AlAsO4 [Cmmm], (100) facet, 15.0 Å film
functional: MACE-MPA-0 (machine-learned potential)
surface energy γ: 1.78 J m⁻²

Y3C [Immm]
functional: GGA-PBEsol
remark: doubtful: it relaxed to a cell whose proportions differ from the given one's by over 8%
DOS within ~0.4 eV of EF: 1.150 states/eV per atom
Hill-averaged shear modulus GH: 36.48 GPa
E_Hill: 90.50 GPa
Voigt-Reuss-Hill Poisson ratio ν_VRH: 0.240
polycrystalline longitudinal elastic wave velocity vl: 4.769 km/s
transverse sound velocity vt of the polycrystalline aggregate: 2.787 km/s

CaNiGa4 [Pmma], (001) surface, 6.8 Å film
functional: r²SCAN
remark: doubtful
DOS within ~0.2 eV of EF: 0.591 states/eV per atom

InAl4Sb5 [I-4m2]
functional: revTPSS
remark: doubtful: it includes the strain energy of another functional's geometry
ΔHf: -0.07 eV/atom

HfZrIn2N4 [Imma]
functional: r²SCAN
mean atomic volume: 12.3 Å³/atom

LiCu3ZrSe4 [P-43m]
functional: GGA-PBEsol
conduction-band effective mass: 0.33 m₀

Pd2NiAu [R-3m], (10-10) surface, 5.6 Å film
functional: r²SCAN
average nearest-neighbor distance: 2.569 angstrom
film thickness measured between the outermost atomic centers: 5.128 angstrom
smallest interatomic separation: 2.368 angstrom

ScAlGe, (100)-oriented slab, about 8 Å thick (on the ordered crystal's own axes)
functional: SCAN+rVV10
DOS within ~0.2 eV of EF: 0.457 states/eV per atom

Sc4BBrCl4 [C2/m], (010) surface, 5.3 Å film
functional: vdW-DF3-opt2
work function Φ: 3.13 eV

YScIn2N4 [C2/m], neutral Cu in an interstitial position (Cu_i), 32-atom cell, from the pure elements
functional: GGA-PBEsol
ΔEf: 4.27 eV

Sc2Ni3Si [P63/mmc], (10-10) facet, 8.6 Å film
functional: r²SCAN+rVV10
work function Φ: 3.75 eV

RhIn4 [P2/m], neutral In-on-Rh antisite (In_Rh), 30-atom cell, In-rich
functional: PET-OMat-S (machine-learned potential)
ΔEf: 0.53 eV

florenskyite (TiFeP), (001) facet, 6.7 Å film
functional: r²SCAN
remark: doubtful
magnetization M: 0.67 μB per atom

KNaLiLaI6 [R3]
functional: GGA-PBEsol
elastic tensor component C44: 4.97 GPa
highest Γ-point phonon frequency of the simulation cell: 198.5 cm-1
ΔE_mix vs. R3 KNa2LaI6 and R3 KLi2LaI6: -0.823 meV atom⁻¹
Voigt-Reuss-Hill Poisson ratio ν_VRH: 0.348
polycrystalline longitudinal elastic wave velocity vl: 2.211 km/s
transverse sound velocity vt of the polycrystalline aggregate: 1.068 km/s

SnPo [F-43m], (110) facet, 7.6 Å film
functional: PET-MAD-S 1.6 (machine-learned potential)
surface energy γ: 0.14 J m⁻²

Mo2VO6 [P42/mnm], (001) surface, 8.3 Å film
functional: AM05
theoretical energy gap: 0.00 eV